At the ωB97M-V//r2SCAN+rVV10 level, thiophene adsorbed on bare monoclinic HfO2(-111) (0.76 intact molecules per nm²) (remark: not checked against measurements) shows an E_slab+ads − E_slab − E_ads,free of -1.17 eV.
At the RPBE + Boltzmann transport level, orthorhombic SnNi3 [No. 59] (a < b setting) (remark: the same calculation in r2SCAN missed its lab check) shows a phonon-limited electrical resistivity along a at 673 K of 18.8 micro-ohm cm, a ρph along the b axis at 673 K of 26.3 micro-ohm cm, an electron-phonon resistivity at 673 K along [001] of 20.9 micro-ohm cm and a direction-averaged phonon-limited resistivity at 673 K of 21.6 micro-ohm cm.
According to PBE0-D3(BJ)//ωB97X-D3(BJ), electron-impact ion-pair formation from gas-phase CHF2CN giving CHFCN⁺ and F⁻ (parent molecule: difluoroacetonitrile) (remark: not checked against measurements) has a thermodynamic energy threshold E_thr at 0 K of 11.09 eV.
According to r2SCAN-D4//ωB97X-D3(BJ), the gas-phase dissociation LaHEt2 → LaHEt + C2H5 (remark: not checked against measurements) has a bond dissociation energy (BDE) at 0 K of 2.46 eV.
At the r2SCAN+rVV10 level, pseudomorphic rhenium on palladium (110) (1 ML coverage) (remark: the program warned about an electronic state; the slab's magnetism may be an artefact) shows an electron work function of 4.70 eV, a closest film–substrate contact to Pd, first film layer of 2.53 Å, a q_Bader per atom (first layer) of 0.37 e, an unsigned Hirshfeld spin moment per atom in the outermost layer of 0.76 Bohr magnetons and a surface d-band center vs. EF, top layer of -1.01 eV.
According to r2SCAN on HSE06 geometries, N on C's site next to P on C's site in 4H-SiC [P63mc] (4H polytype, charge +1, spin 1/2, on the hexagonal site of C and the hexagonal site of C, about C1 symmetry) (remark: sensitive to the k-mesh) has a total net spin on carbon atoms of 0.26 electrons, a total net spin on nitrogen atoms of 0.06 electrons, a total net spin on phosphorus atoms of 0.01 electrons and a total net spin on silicon atoms of 0.67 electrons.
At the ωB97M-V/SMD//B3LYP-D4 level, the aqueous cleavage of the Si-N bond of Si(OH)3-NHSiH3 (a cluster model of silicon nitride) by water (3 further explicit waters, in pure water, associative path) (remark: this method missed its lab check; the change with temperature is unreliable; ωB97M-V's Si-N barriers are far below those from measured etch rates) shows a free energy of activation ΔG_act (80 °C, max. rise from reactants or any prior minimum) of 99.0 kJ/mol, a per-bond log10 TST rate (rate in s⁻¹) in water alone at T = 80 °C of -1.8, a free energy of activation ΔG_act (160 °C, max. rise from reactants or any prior minimum) of 114.0 kJ/mol and a per-bond log10 TST rate (rate in s⁻¹) in water alone at T = 160 °C of -0.8.
At the LC-ωPBE-D3(BJ)/SMD//B3LYP-D4 with no outer waters and a literature proton hydration energy level, aqueous dissociation ([Co(C2H8N2)(H2O)4]^2+ = [Co(C2H8N2)(OH)(H2O)2]^+ + H2O + H^+) (ligand, in any protonation state: ethylenediamine) (remark: the same calculation in ωB97M-V/SMD missed its lab check; the method's mean absolute error on like measurements is 4.1 log units) shows a −log₁₀ Ka (T = 25 °C) of 11.6.
At the CCSD(T)//ωB97X-D3(BJ) level, gaseous TiCl3(OMe) (name: trichloro(methoxo)titanium) (remark: not checked against measurements; a large triples correction) shows an EA_ad of 2.07 eV and a VDE of the anion of 2.65 eV.
According to ωB97M-V/SMD//B3LYP-D4 with 12 explicit outer waters, aqueous [ReO3F(H2O)2] (octahedral, singlet) has a combined IAO charge of all outer-sphere H2O molecules of 0.23 e.
According to HSE06 on r2SCAN geometries, an O atom (bonded to 1 Ga and 2 Zn; 3.94 Å from the defect) at interstitial H (charge +1; as a hydroxyl; nearest metals Zn at 2.3 Å, Ga at 2.4 Å, Ga at 2.7 Å, Zn at 2.8 Å and Zn at 3.2 Å) in amorphous In-Ga-Zn oxide (In:Ga:Zn = 1:1:4) (remark: such values missed their lab check; a learned potential made the glass; includes a lasting rearrangement of the glass) has a NQCC C_Q for ¹⁷O of 4.01 MHz.
At the r2SCAN+rVV10 level, B2H6 adsorption on TiN(111) carrying a complete O overlayer in the positions of the next N plane (1.08 intact molecules per nm²) (remark: not checked against measurements; an idealized termination) shows an E_slab+ads − E_slab − E_ads,free of -0.25 eV.